| Formula | Symmetry | System | Method | Remark | Result |
|---|---|---|---|---|---|
| the gas-phase dissociative electron attachment e⁻ + ZrCpF2 → ZrCpF⁻ + F | - | - | PBE0-D3(BJ)//ωB97X-D3(BJ) | not checked against measurements; a ground state's spin is unsure | 0 K thermochemical threshold energy 5.89 eV |
| NiSi | Pnma, orthorhombic | F at a vacancy trap on the Si sublattice, vacancy creation plus F insertion beside 3 Ni, HF dissociating to supply F and give off H₂, removed Si at the pure element's chemical potential | r²SCAN+rVV10 on rescaled r²SCAN geometries | not checked against measurements | dissolution energy neglecting zero-point vibrations 2.64 eV; ZPE-corrected solution energy (ZPE from r2SCAN) 2.57 eV |
| gaseous PtOF⁻ | - | triplet, anion of: fluorooxoplatinum | ωB97X-D3(BJ) | - | d(Pt–O) 1.761 angstrom; d(Pt–F) 1.954 angstrom; θ(F–Pt–O) 180 degrees |
| bare Si(100), with buckled dimers (p(2×2)) | - | surface Si atom (bonded to 3 Si, and to N of the adsorbate; 0.5 Å below the adsorbate-free surface's top heavy atom) beside intact adsorbed N2H4, coverage 0.85 per nm² | HSE06 ΔSCF on r²SCAN+rVV10 geometries | at best metastable, as a reacted form is lower | Si 2p3/2 XPS peak position on a binding-energy scale zeroed at the adsorbate-free surface's vacuum level and calibrated with one measured line 105.02 eV; ΔBE(Si 2p3/2) vs. the substrate peak 0.73 eV |
| HfO₂(-111) (monoclinic, hydroxylated, terminal OH 2.3/nm², bridging OH 2.3/nm²) | - | gain peak (mostly the O-H stretch of OH bonded to two Hf) in the infrared difference spectrum (after less before, reacting groups only, field normal to the surface, 20 cm-1 line width) of the step O-H* + HfCl4 → O-HfCl3* + HCl, in-plane cell area of 1.3 nm² | r²SCAN+rVV10 | not checked against measurements; the product may have lower forms | ΔI_IR gained per cell (equal-height single line) 1.7 km/mol |
| amorphous Si₃N₄ film surface with NH₂ and NH site densities of 4.3 and 4.3 nm⁻², respectively | - | tetrakis(dimethylamido)hafnium adsorbed on a full inhibitor layer of HCOOH (bound by HCOOH + NH2* → CHO2* + NH3; 4.3 per nm²), 1.16 nm² supercell, gas pressure 10 Pa | transition-state theory on rev-vdW-DF2//r²SCAN+rVV10 | not checked against measurements; one patch of a glass that a learned potential made; the slab has a lower form; with estimated vibrations | log10 of the fractional coverage of physisorbed or chemisorbed intact molecules in equilibrium with the gas at 250 °C, not counting reactions -9.4 |
| zinc-blende Si₀.₅Ge₀.₅ | - | Taᵢ migration, an ordered alloy, path: the lowest for long-range travel, charge 0 | PBEsol | a change of spin could lower the barrier; not checked against measurements | migration barrier 2.19 eV; pressure derivative of the migration barrier, dE_m/dP 17.5 Å3; biaxial strain sensitivity of the activation energy for migration, (001) plane, tension positive -110 meV/%; (∂E_m/∂ε)_min over orientations, uniaxial stress along [110], tension positive -68 meV/%; (∂E_m/∂ε)_max over orientations, uniaxial stress along [110], tension positive -37 meV/% |
| amorphous Al2O3 with 7.2 OH per nm² | - | reaction [C5H7O2]* + Mo(C6H6)2 → [C5H7O2]Mo(C6H6)* + C6H6 at a full inhibitor layer of acetylacetone (enol) (bound by Hacac + OH* → C5H7O2* + H2O; 3.6 per nm²), less one molecule per cell,, 1.11 nm² cell, gas at 10 Pa | transition-state theory on r²SCAN+rVV10 | not checked against measurements; a lower path may exist; an unconfirmed saddle; one patch of a glass that a learned potential made; the slab has a lower form; with estimated vibrations | activation energy of the reaction from the adsorbed state, from the local Arrhenius slope at 250 °C 2.27 eV; log10(ν / s⁻¹) of the reaction out of the adsorbed state at 250 °C 13.5; log10 k_fwd (k_fwd in s⁻¹, adsorbed reactant) at 250 °C -8.4; log10 of the rate constant of the reverse reaction in s⁻¹ at 250 °C 0.1 |
| isolated neutral Tc–Sb atom pair | - | lowest state found, repulsive part of V(R), classical collision of moving Sb with stationary Tc, lab-frame projectile energy | scalar-relativistic r²SCAN | not checked against measurements | elastic stopping cross section at 224 eV 599 eV Å²; elastic stopping cross section at 673 eV 1140 eV Å²; elastic stopping cross section at 2244 eV 2110 eV Å²; elastic stopping cross section at 6731 eV 3450 eV Å² |
| peroxide O-O bond arising from self-trapping of holes (net charge +2) in amorphous In-Ga-Zn-O with [In]:[Ga]:[Zn] = 3:1:1 | - | located within a few Å of an O atom contributing to the VBM, whose bonds were originally 1.88 and 1.97 Å to Zn and 2.09 Å to In | DD-PBE0 | a learned potential made the glass; not checked against measurements, and a related check on crystals missed; a single hole may be bound too weakly; one site in one model | effective U of the defect -0.56 eV |
| clean Cu(111) | - | ordered monolayer of the alkyne C14H26 (R-C≡CH → RCC* + ½ H2, R = dodecyl), grafting density 3.64 molecules/nm², 1 per simulation cell | rev-vdW-DF2 | - | number of gauche dihedrals in the tail chains 0 per cell; average number of bonds to the surface 4 per molecule; bond length ⟨r(C_mol–Cu_surf)⟩ 2.12 angstrom |
| ScCl₂ + I⁺ + 2e⁻ channel in the electron ionization of gas-phase ScCl₂I | - | - | ωB97M-V//ωB97X-D3(BJ) | not checked against measurements; unsure, as CCSD(T) disagrees; includes a large, rough spin-orbit shift | 0 K thermochemical threshold energy 13.84 eV |
| isolated neutral Te–Os atom pair | - | lowest-energy state found, with respect to the isolated atoms | scalar-relativistic LDA | not checked against measurements; lacks spin-orbit coupling, which matters here | interaction energy at a separation of 1.2 Å 126.1 eV; interaction energy at a separation of 1.3 Å 81.07 eV; interaction energy at a separation of 1.4 Å 50.62 eV; interaction energy at a separation of 1.5 Å 30.48 eV; interaction energy at a separation of 1.6 Å 17.34 eV; interaction energy at a separation of 1.8 Å 3.361 eV |
| polar orthorhombic (Pca21) Hf0.5Zr0.5O2 with Al on 6.25% of the cation sites and compensating vacancies on 1.56% of the O sites | - | (111) film at +1% biaxial strain, one quasi-random Hf15Zr15Al2O63 cell | LDA | not checked against measurements | a 5.205 angstrom; b lattice parameter 4.991 angstrom; lattice parameter c 5.010 angstrom |
| isolated Al adatom on Al(111) with 0.25 ML of Ta substituted into the surface layer | - | - | transition-state theory on PBEsol with r²SCAN+rVV10's prefactor | not checked against measurements; the added element's arrangement is assumed | rate constant k_hop(25 °C) per path, easiest direction 1.3e+06 s⁻¹; rate constant k_hop(100 °C) per path, easiest direction 2.2e+07 s⁻¹; rate constant k_hop(250 °C) per path, easiest direction 5.7e+08 s⁻¹; rate constant k_hop(400 °C) per path, easiest direction 3.5e+09 s⁻¹ |
| H elimination from cyclo[CH₂CHCHCHCHCH]* to give C₆H₆* and H* on the (10-15) facet of Ru | - | - | rev-vdW-DF2 | not checked against measurements | Δ_rE for separately adsorbed species -0.55 eV |